compound; space group; theory; ΔEf [eV/atom]
Br6K4Mg; R-3c; r²SCAN+rVV10; -1.92
Nb6As2S7; Cm; r²SCAN; -1.06
Ca2Hf3ZrC4O2; Pmma; r²SCAN; -1.69
NSi; P-3m1; r²SCAN; -0.80
AlLiRuSi; P4mm; r²SCAN; -0.46
SbW3; P4/nmm; r²SCAN; 0.15
Ti2GaO; P63/mmc; r²SCAN; -1.59
LiO3Sb; R-3; rev-vdW-DF2; -1.75
Ga5V4O16(PO4)·H2O; P1; r²SCAN; -2.17
AgI4Tl3; Pmmn; r²SCAN+rVV10; -0.60
Rb3AuO; Pnma; r²SCAN; -0.76
MgN2W; P21/m; r²SCAN+rVV10; -0.90
Al4Ni3O9; C2/m; r²SCAN; -2.49
AgZn2InTe4; I-42m; r²SCAN+rVV10; -0.42
Zn5S3F4; C2221; r²SCAN+rVV10; -1.74
AlBaO6SrTa; F-43m; HSE06; -3.13